DFT-r2SCAN predicts that triclinic Na3BiCdO5 in P-1 has a D_calc of 6.03 g/cc, an energy above the convex hull of competing phases of 2 meV per atom and a cohesive energy (E_coh) of 3.57 eV/atom. DFT-PBEsol predicts that orthorhombic Ca2BN2Cl in Pnma has a D_calc of 2.58 g/cc. When Ca2BN2Cl (orthorhombic) is measured, the density is 2.523 g/cm³ (from X-ray cell). DFT-r2SCAN gives hexagonal Hf2Co3Si in P6_3/mmc a D_calc of 11.65 g/cc, an energy above the convex hull of competing phases of 41 meV per atom, a cohesive energy (E_coh) of 5.78 eV/atom and a total DOS at the Fermi energy of 0.73 per eV per atom. DFT-r2SCAN predicts that cubic ordered LiBr0.25Cl0.75 in Pm-3m has a D_calc of 2.51 g/cc, an energy above the convex hull of competing phases of 14 meV per atom and a cohesive energy (E_coh) of 3.42 eV/atom. r2SCAN+U+rVV10 gives orthorhombic Tl3CrCl5 in Cmcm a D_calc of 5.86 g/cc and an energy above the convex hull of competing phases of 51 meV per atom. r2SCAN+rVV10 gives Ba2CdAs2 in Ibam a D_calc of 5.52 g/cc, an energy above the convex hull of competing phases of 36 meV per atom and a cohesive energy (E_coh) of 3.51 eV/atom. DFT-r2SCAN predicts that monoclinic Eu2Si2O7 in C2/m has a D_calc of 5.23 g/cc and a cohesive energy (E_coh) of 6.20 eV/atom. Experimentally, Eu2Si2O7 (type B (triclinic), P-1) has a density of 5.54 g/cm³ (powder, 293 K, pycnometer). DFT-PBEsol predicts that orthorhombic BiF3 in Ama2 has a D_calc of 8.04 g/cc. Experiment gives BiF3 (phase not stated) a density of 8.3 g/cm³. r2SCAN+rVV10 predicts that monoclinic Cs2LiAuCl6 in C2/m has a D_calc of 4.09 g/cc, an energy above the convex hull of competing phases of 23 meV per atom and a cohesive energy (E_coh) of 3.08 eV/atom. DFT-r2SCAN predicts that hexagonal ThFe3Co2 in P6/mmm has a D_calc of 9.53 g/cc, an energy above the convex hull of competing phases of 120 meV per atom, a cohesive energy (E_coh) of 4.94 eV/atom and a total DOS at the Fermi energy of 0.71 per eV per atom. DFT-PBE predicts that tetragonal LiGaO2 in I4_1/amd has a D_calc of 4.98 g/cc, an energy above the convex hull of competing phases of 96 meV per atom and a cohesive energy (E_coh) of 4.54 eV/atom. Measurements on LiGaO2 (orthorhombic, Pna21) find a density of 4.17 g/cm³ (single crystal). DFT-PBE gives rhombohedral K2Sn2O3 a D_calc of 3.84 g/cc, an energy above the convex hull of competing phases of 8 meV per atom and a cohesive energy (E_coh) of 3.92 eV/atom. Experimentally, it has a density of 3.98 g/cm³ (rhombohedral). r2SCAN+rVV10 predicts that orthorhombic BaCaBe4N4 in Cccm has a D_calc of 3.76 g/cc, an energy above the convex hull of competing phases of 34 meV per atom and a cohesive energy (E_coh) of 5.14 eV/atom. DFT-PBE gives orthorhombic HfMoSi in Pnma (ISPIN = 1) a D_calc of 10.06 g/cc, a cohesive energy (E_coh) of 6.46 eV/atom and a total DOS at the Fermi energy of 0.44 per eV per atom. DFT-r2SCAN predicts that BaRh2O4 in R-3m has a D_calc of 6.70 g/cc, an energy above the convex hull of competing phases of 59 meV per atom and a cohesive energy (E_coh) of 4.99 eV/atom. DFT-r2SCAN gives tetragonal MnO in P4_2/mnm a D_calc of 4.35 g/cc, an energy above the convex hull of competing phases of 43 meV per atom and a cohesive energy (E_coh) of 4.90 eV/atom. Measurements on MnO (Fm-3m) find a density of 5440 kg/m³ (293 K) and a cohesive energy of 219 kcal/mol, or 4.75 eV per atom (six-coordinate structure).